Computed values

| formula | space group | case | method | remark | result |
|---|---|---|---|---|---|
| delafossite ScCuO2 | No. 166 | -1.6% strain applied along the [1-100] axis | rVV10 | - | E_strained − E_unstrained 1.997 meV/atom; stress along the uniaxial loading direction (positive for tension) -2.781 GPa |
| Ba2SrAs2 | No. 164 | +1.5% equibiaxial strain in (0001), other strain components zero | LDA | - | E_strained − E_unstrained 4.200 meV/atom; mean in-plane stress σ_∥ (positive = tensile) 1.325 GPa |
| Na2HgSiS4 | No. 121 | -4.5% strain applied along the [110] axis | PET-OMAD-S (machine-learned potential) | - | E_strained − E_unstrained 9.463 meV/atom; stress along the uniaxial loading direction (positive for tension) -2.810 GPa |
| BaSrMg4Ag6 | P6/mmm | +3% biaxial strain in the (10-10) plane | PBEsol | doubtful | E_strained − E_unstrained 12.26 meV/atom |
| YAl2 | P6/mmm | +1% biaxial strain in the (0001) plane | MS-B86bl | doubtful | E_strained − E_unstrained 1.634 meV/atom |
| Pb5S4Te | No. 166 | +2% equibiaxial strain in (11-20), other strain components zero | r²SCAN | - | E_strained − E_unstrained 8.415 meV/atom; mean in-plane stress σ_∥ (positive = tensile) 2.284 GPa |
| KTlSeS | No. 46 | +0.75% strain applied along the [010] axis | r²SCAN | - | E_strained − E_unstrained 0.171 meV/atom; stress along the uniaxial loading direction (positive for tension) 0.258 GPa |
| SiSn | No. 51 | +3.6% isotropic strain within the (001) plane | PBEsol | - | E_strained − E_unstrained 17.51 meV/atom; mean in-plane stress σ_∥ (positive = tensile) 2.971 GPa |
| ZnS | No. 156 | +1% isotropic strain within the (11-20) plane | Stillinger-Weber (force field) | - | E_strained − E_unstrained 1.180 meV/atom; mean in-plane stress σ_∥ (positive = tensile) 0.947 GPa |
| delafossite AgAlO2 | R-3m | +4.5% shear strain between [0001] and [11-20] | SG4 | - | E_strained − E_unstrained 1.199 meV/atom; shear stress 0.779 GPa |
| Heusler TiCo2Al | No. 225 | +1% strain applied along the [110] axis | SevenNet-l3i5 (machine-learned potential) | - | E_strained − E_unstrained 0.501 meV/atom; stress along the uniaxial loading direction (positive for tension) 1.308 GPa |
| SiC | No. 44 | +1.6% equibiaxial strain in (100), other strain components zero | GFN1-xTB (tight binding) | - | E_strained − E_unstrained 9.226 meV/atom; mean in-plane stress σ_∥ (positive = tensile) 7.686 GPa |
| Cd2Hg2ZnS5 | No. 160 | +0.75% isotropic strain within the (0001) plane | PET-OMAD-S (machine-learned potential) | - | E_strained − E_unstrained 0.831 meV/atom; mean in-plane stress σ_∥ (positive = tensile) 0.728 GPa |
| Y4Te3S4 | No. 12 | shear strain of +3.6% between the [100] and [010] directions | LDA | - | E_strained − E_unstrained 3.054 meV/atom; shear stress 1.052 GPa |
| Pb5SnTe6 | No. 12 | +2.25% isotropic strain within the (100) plane | r²SCAN | - | E_strained − E_unstrained 6.608 meV/atom; mean in-plane stress σ_∥ (positive = tensile) 1.339 GPa |
| Ca3SiO | No. 74 | -1.2% strain applied along the [010] axis | r²SCAN | - | E_strained − E_unstrained 1.210 meV/atom; stress along the uniaxial loading direction (positive for tension) -1.576 GPa |
| rock-salt CaO | Fm-3m | -2% biaxial strain in the (110) plane | BLYP+D3 | - | E_strained − E_unstrained 8.824 meV/atom; mean in-plane stress σ_∥ (positive = tensile) -5.273 GPa |
| W2MoS6 | No. 8 | -1.2% isotropic strain within the (001) plane | PET-OMat-S+D3(BJ) (machine-learned potential) | - | E_strained − E_unstrained 2.456 meV/atom; mean in-plane stress σ_∥ (positive = tensile) -1.897 GPa |
| CaZn3SeTe3 | No. 160 | -0.8% isotropic strain within the (0001) plane | PBEsol | - | E_strained − E_unstrained 0.987 meV/atom; mean in-plane stress σ_∥ (positive = tensile) -0.676 GPa |
| MoPt3 | No. 59 | +1.6% isotropic strain within the (100) plane | MEAM (force field) | - | E_strained − E_unstrained 7.917 meV/atom; mean in-plane stress σ_∥ (positive = tensile) 5.022 GPa |
| Mn2CoAl | No. 216 | [001] axis strained by +1%, remaining dimensions unchanged | MACE-MPA-0 (machine-learned potential) | - | E_strained − E_unstrained 0.631 meV/atom; stress along the uniaxial loading direction (positive for tension) 1.695 GPa |
| SrAl4O7 | No. 15 | +2% equibiaxial strain in (001), other strain components zero | PBEsol | - | E_strained − E_unstrained 7.821 meV/atom; mean in-plane stress σ_∥ (positive = tensile) 4.566 GPa |
| Mg3V2O8 | Cmce | +1% biaxial strain in the (001) plane | PBEsol | - | E_strained − E_unstrained 1.444 meV/atom; mean in-plane stress σ_∥ (positive = tensile) 2.066 GPa |
| zinc-blende SiGe | - | +1.5% strain applied along the [110] axis | PET-OMat-S (machine-learned potential) | - | E_strained − E_unstrained 1.856 meV/atom; stress along the uniaxial loading direction (positive for tension) 1.886 GPa |
| In4PAsSb2 | No. 25 | +0.5% isotropic strain within the (001) plane | optPBE-vdW | - | E_strained − E_unstrained 0.300 meV/atom; mean in-plane stress σ_∥ (positive = tensile) 0.294 GPa |
| sphalerite-type CdTe | - | -2% isotropic strain within the (111) plane | CHGNet 0.3.0+D3(BJ) (machine-learned potential) | - | E_strained − E_unstrained 0.370 meV/atom; mean in-plane stress σ_∥ (positive = tensile) -0.044 GPa |
| In2SnS | I-42d | +0.75% uniaxial strain along [110] | HSE06 | - | E_strained − E_unstrained 0.349 meV/atom; stress along the uniaxial loading direction (positive for tension) 0.470 GPa |
| beta-HgS | No. 216 | +1% isotropic strain within the (001) plane | r²SCAN | - | E_strained − E_unstrained 0.557 meV/atom; mean in-plane stress σ_∥ (positive = tensile) 0.358 GPa |
| α-Bi2SeO5 | No. 39 | +3% isotropic strain within the (001) plane | r2SCAN+D3(BJ) | - | E_strained − E_unstrained 6.756 meV/atom; mean in-plane stress σ_∥ (positive = tensile) 2.075 GPa |
| HfNiBi | No. 216 | +3% equibiaxial strain in (110), other strain components zero | SevenNet-0 (machine-learned potential) | - | E_strained − E_unstrained 26.46 meV/atom; mean in-plane stress σ_∥ (positive = tensile) 6.500 GPa |
| MgHg4STe4 | No. 119 | -0.75% isotropic strain within the (001) plane | MACE-MPA-0 (machine-learned potential) | - | E_strained − E_unstrained 0.493 meV/atom; mean in-plane stress σ_∥ (positive = tensile) -0.308 GPa |
| Mo3S3Se2Te | P3m1 | -0.8% uniaxial strain along [1-100] | HSE06+D3(BJ) | - | E_strained − E_unstrained 0.806 meV/atom; stress along the uniaxial loading direction (positive for tension) -1.781 GPa |